First-principles data

DFT-r2SCAN gives Sc solute atom at the [001] symmetric tilt Σ5 (210) grain boundary in face-centred cubic Cu (one solute atom per 0.86 nm²) (remark: only its sign was checked against measurements) a Rice-Wang change in cleavage work per impurity atom (negative when embrittling), impurity left in place on cleavage of 0.29 eV and a solute-induced change in work of separation, without solute migration to a more stable surface site of 0.05 J m⁻².
PBE0-D3(BJ)/SMD//B3LYP-D4 predicts that Si-H bond oxidation by HO2⁻ in water (Si cluster model SiH2(SiH3)-H) (3 further explicit waters, etchant at 1 mol/L, multistep oxidation) (remark: this method missed its lab check) has a relative Gibbs energy of the pre-reactive complex (25 °C, separated reactants as zero) of 28.2 kJ/mol, a Gibbs energy of activation Δ‡G for TS1 measured from the isolated reactants (formation of the Si-O bond, 25 °C) of 32.0 kJ/mol, a free energy of the adduct intermediate relative to the isolated reactants at 25 °C of 23.3 kJ/mol, a relative Gibbs energy of TS2 at 25 °C (forming H-O, breaking Si-H and O-O, transferring H, separated reactants = 0) of 68.7 kJ/mol and a ΔG of the product complex vs. separated reactants (25 °C) of -412.7 kJ/mol.
r²SCAN+rVV10 predicts that one H2 molecule in organosilicate glass (SiCOH) with 25% of the bridging O atoms replaced by CH2 (Si32C16O48H32 supercell) (at one cell's bottleneck, in a ring of 7 Si and 7 O atoms, centred 2.48 Å from the nearest atom of the undisturbed glass, closest contact H to O 2.25 Å) (remark: the glass is a bond-switching model) has a site-to-site jump distance across the barrier of 4.5 Å, a max net atomic shift over the hop (glass atoms only) of 0.1 Å, a diffusion barrier of that individual hop from its less stable site, with coarser settings of 0.18 eV and a barrier height of that single hop above the lower of its two minima, at coarser numerical settings of 0.22 eV.
harmonic transition-state theory on r²SCAN+rVV10//rev-vdW-DF2 predicts that I transfer to the surface, SiI2OC(CH3)(CHC(CH3)(O))* → SiIOC(CH3)(CHC(CH3)(O))* + I*, on Co/Si-terminated CoSi(100) (remark: the same calculation in rev-vdW-DF2 missed its lab check on barriers; an adsorbate has partly split; only an estimate, as no saddle converged; the slab's lower magnetic state isn't used) has a base-10 logarithm of the forward reaction rate constant in s⁻¹ at 200 °C of 10.9, a base-10 logarithm of the forward reaction rate constant in s⁻¹ at 300 °C of 11.1 and a base-10 logarithm of the forward reaction rate constant in s⁻¹ at 400 °C of 11.3.
ωB97M-V//r²SCAN+rVV10 gives the reaction [C4H9S]* + HfCp2Me2 → Me* + [C4H9S]Hf(C5H5)2Me (HfCp2Me2 = bis(cyclopentadienyl)dimethylhafnium) at a full inhibitor layer of butanethiol (bound by BuSH + OH* → C4H9S* + H2O; 3.3 per nm²) on a-HfO2 slab with 6.7 surface OH per nm² (1.19 nm² cell) (remark: not checked against measurements; one patch of a glass that a learned potential made) an adsorbed-product state energy with respect to the isolated reactants of 0.04 eV.
ωB97M-V/SMD//B3LYP-D4 with 12 explicit outer waters plus a DLPNO-CCSD(T) correction found without them gives the ionization of [PtCl2(H2O)2] in water to its conjugate base [PtCl2(OH)(H2O)]⁻ and H⁺ (remark: the same calculation in ωB97M-V/SMD missed its lab check; the method's mean absolute error on like measurements is 1.9 log units) an acidity constant pK_a at 25 °C of 5.3.
HSE06 (relaxed in HSE06) gives O interstitial in amorphous Ga-Zn-O (Ga:Zn = 2:1) (at a site where it rests at charge 0 as a peroxide ion, with O bonded to Zn at 1.94 Å, Ga at 2.20 Å, and O bonded to Ga at 1.90 Å, Zn at 2.00 Å, Fermi level at the conduction band minimum, against ½O2) (remark: a learned potential made the glass; not checked against measurements, and a related check on crystals missed; one site in one model) an E^f (q = 0) of 1.07 eV, an E^f (q = -1) of 0.22 eV and an E^f (q = -2) of -1.51 eV.
DFT-r2SCAN gives an In atom (bonded to 6 O; 3.62 Å from the defect) at an O vacancy (charge 0; the missing O was bonded to 1 Ga and 3 Zn; nearest metals Ga at 1.4 Å, Zn at 1.7 Å, Zn at 2.0 Å, Zn at 2.2 Å and In at 2.9 Å) in In-Ga-Zn oxide (amorphous, 1:1:2 metal atomic ratio) (remark: such values missed their lab check, which had only other elements; a learned potential made the glass) a ¹¹⁵In quadrupolar coupling constant C_Q of 324 MHz and an EFG tensor asymmetry of 0.18.
LC-ωPBE-D3(BJ)/SMD//B3LYP-D4 predicts that the attack by the O atom of aqueous NH2OH on TiO2 (modeled by the Ti(OH)3-OTi(OH)3 cluster) with rupture of the Ti–O bond (3 further explicit waters, etchant at 1 mol/L, direct path with no adduct) (remark: this method missed its lab check; in ωB97M-V/SMD it lies below a neighboring minimum, so is no barrier from that side; includes the metal's uptake of water; the metal may hold too few waters; forms with a further bridge, which can be much lower, were left out) has a Gibbs energy of the transition state relative to the separated reactants (Ti-O forms and Ti-O breaks, 25 °C) of 26.5 kJ/mol.
rev-vdW-DF2//r²SCAN+rVV10 gives the reaction N-H* + HfCl4 → N-HfCl3* + HCl on TiN(111), with a full layer of NH in the places of the next N (0.93 nm² cell) (remark: not checked against measurements) an adsorbed-product state energy with respect to the isolated reactants of -1.44 eV, an E(separated products) − E(separated reactants) of -1.04 eV and an energy of desorption of the volatile product of 0.40 eV.
DFT-r2SCAN gives an O atom (of a hydroxyl; neighbours In at 2.18 Å (which has 5 O), In at 2.20 Å (6 O); H at 0.970 Å; 0.97 Å from the defect) at interstitial H (charge +1; as a hydroxyl; nearest metals In at 2.6 Å, In at 2.6 Å, Ga at 2.8 Å, Zn at 3.4 Å and In at 3.5 Å) in amorphous InGaZnO4 with a low mass density of 4.75 g cm⁻³ (remark: not checked against measurements; a learned potential made the glass; without the cell's charged background, about 0.2 eV higher per unit of positive charge; with the core hole its sign may differ) an O 1s BE shift (initial state only) vs. mean O BE of the defect-free film of 0.80 eV and an O 1s binding energy shift without final-state effects, relative to the same atom in the absence of the defect of 0.97 eV.
DFT-r2SCAN predicts that wurtzite AlN with Nd on 8.33% of the cation sites (stress-free, one quasi-random Al44Nd4N48 cell) has a static dielectric constant in the c-plane, strain-clamped of 8.94 and an ε_33^S (static) of 10.67.
rev-vdW-DF2 predicts that NH/Ir(111), clean surface (coverage 0.98 per nm², intact) has a min. d(N–Ir), adsorbate N to surface Ir of 2.01 Å.
rev-vdW-DF2 predicts that NiSi2(110) surface (Fm-3m) (remark: not checked against measurements; in this method the crystal is unstable against its neighbouring phases) has a surface formation energy of 1.28 J m⁻².
HISS predicts that near-interface O vacancy in Al2O3/GaN(0001) (3.2 Å into the amorphous Al2O3 from interface 2, the N face, (000-1), of GaN against Al2O3, at a site bonded to 3 Al) (remark: one site in one model; shallow levels aren't counted; includes a wider rearrangement of the stack; a lower structure may be missing) has a stable charge state at the VBM of GaN of 2 e and a stable defect charge state at E_F = E_C of GaN of 0.00 e.
r²SCAN with HSE06 band edges predicts that the magnesium interstitial in ceria (CeO2) (with the pure elements as reservoirs) (remark: a lower state may be missing; not checked against measurements) has an energy of defect formation with the Fermi level at the gap centre of -1.62 eV and a stable charge state q at midgap E_F of 2 e.
scalar-relativistic Hartree-Fock predicts that an isolated pair of neutral Sr and Pb atoms (lowest electronic state found, spin-unrestricted) (remark: unlike r2SCAN's) has a difference between the numbers of majority- and minority-spin electrons at 1.8 Å of 2 and a difference between the numbers of majority- and minority-spin electrons at 2 Å of 2.
HSE06 on r²SCAN geometries predicts that a Zn atom (with a share of the trapped electrons; neighbours O at 1.92, 2.01 and 2.16 Å; nearest metal Ga at 2.39 Å; 2.51 Å from the defect) at interstitial H (charge -1; as a hydroxyl; nearest metals Ga at 2.4 Å, Zn at 2.5 Å, Zn at 2.5 Å, Zn at 2.6 Å and Zn at 3.0 Å) in amorphous Ga-Zn oxide (Ga:Zn = 1:5) (remark: such values missed their lab check; a learned potential made the glass; it may ionize in a larger cell; metals trap two of the electrons, and in HSE06 such forms are almost never as stable as charge +1; includes a lasting rearrangement of the glass) has a ⁶⁷Zn NQCC (C_Q) of -19.8 MHz and an EFG tensor asymmetry of 0.69.
LAK on r²SCAN geometries predicts that an O atom (bonded to 2 In and 1 Ga at 1.80 to 2.10 Å) in In-Ga-Zn oxide (amorphous, 2:2:1 metal atomic ratio) (defect-free, quenched sample 2) (remark: such values missed their lab check; a learned potential made the glass) has a ¹⁷O QCC (C_Q) of 4.87 MHz.
ωB97X-D3(BJ) gives gaseous Sb(vinyl)2⁻ (singlet, anion of: divinylantimony) a zero-point energy of 2.227 eV.
scalar-relativistic PBE0 gives an isolated pair of neutral Tc and Cd atoms (lowest electronic state found, relative to the separate atoms) (remark: not checked against measurements) a pair potential V(r) at r = 0.35 Å of 8220.1 eV, a pair potential V(r) at r = 0.4 Å of 5633.2 eV, a pair potential V(r) at r = 0.45 Å of 4016.4 eV, a pair potential V(r) at r = 0.5 Å of 2967.2 eV, a pair potential V(r) at r = 0.6 Å of 1700.8 eV and a pair potential V(r) at r = 0.7 Å of 989.5 eV.
DD-RSH-CAM predicts that Ru on Ti's site in Pb2ZrTiO6 (R3m) has a zero-phonon line (ZPL) for hole capture at q = -1 of 2.22 eV, a lattice relaxation energy for hole capture by the -1 charge state of 0.84 eV, an average phonon energy for hole capture in charge state -1 of 77 meV, a classical barrier ΔE_b for non-radiative hole capture in the -1 charge state of 0.57 eV, a peak photon energy emitted if hole capture by the -1 charge state is radiative of 1.38 eV and an emission bandwidth at 300 K for hole capture by a center of charge -1 of 0.63 eV.
PBEsol + non-self-consistent spin-orbit coupling on rescaled r²SCAN geometries predicts that a free-standing 0.4 nm thick (010) film of Ru2Si (Pnma) (2 atomic layers, 300 K, current along [001]) (remark: not checked against measurements; very sensitive to the Fermi level) has a width-normalised Sharvin conductance G_Sh/W of 1.64 G₀/nm, a G_ballistic/A of 0.318 ×10¹⁵ S/m², a (G_bal/A)/(G_bal/A)_bulk of 0.623 and a conductivity relative to bulk at the same constant relaxation time of 0.404.
RPBE//r²SCAN+rVV10 gives the reaction Y* + 3 F* + 2 H2(g) → Y vacancy + YH2F(g) + 2 HF(g) at a top Y atom (originally bonded to 8 F) on (010) surface of YF3 (1.66 nm² cell) (remark: r2SCAN+rVV10 missed its lab check on which materials etch) an energy change of the overall reaction per etched atom of 8.16 eV.